DFT results

Formula & Symmetry & Functional & Result \\
\hline
Rh₃NiNb₂ & No. 65 & r²SCAN & mean Bader charge on niobium atoms 1.32 e; mean Bader charge on nickel atoms -0.23 e; mean Bader charge on rhodium atoms -0.80 e \\
KPuO₅C & No. 194 & r2SCAN+U & number of electrons in occupied 2p states per C atom 1.4; DOS-weighted average of E − E_VBM over occupied C 2p states -6.90 eV; number of electrons in occupied 2p states per O atom 4.5; DOS-weighted average of E − E_VBM over occupied O 2p states -3.55 eV \\
BiPaO4 & I41/amd & r²SCAN & effective mass of conduction electrons within the a–b plane 3.9 m₀; electron effective mass along c 4.7 m₀ \\
SnAg₂Pd₅ & No. 139 & r²SCAN & mean Bader basin volume V_Bader of Pd 16.2 Å³; mean Bader basin volume V_Bader of Ag 15.9 Å³; mean Bader basin volume V_Bader of Sn 15.2 Å³ \\